Calculations on ThSiS (I4/mmm) with r²SCAN yield a total magnetic moment per atom of 0.0 μB per atom.
Calculations on UOs2 (Fd-3m) with r²SCAN yield a total magnetic moment per atom of 0.7 μB per atom.
With r²SCAN+rVV10, we obtain for Zn4SbPI2 (Pc) a total magnetic moment per atom of 0.0 μB per atom.
With r²SCAN+rVV10, we obtain for Ac3GeBr3 (Pm-3m) a total magnetic moment per atom of 0.0 μB per atom.
Calculations on Cd2Mn3O8 (C2/m) with r²SCAN+U (remark: the magnetic order is undecided) yield a total magnetic moment per atom of 0.7 μB per atom.
With GGA-PBEsol, we obtain for Lu2MgOs (P4/mmm) a total magnetic moment per atom of 0.0 μB per atom.
With r²SCAN+rVV10, we obtain for Tl2HgI4 (I-42m) a total magnetic moment per atom of 0.0 μB per atom.
Calculations on YPaPoO6 (Cmcm) with r²SCAN yield a total magnetic moment per atom of 0.0 μB per atom.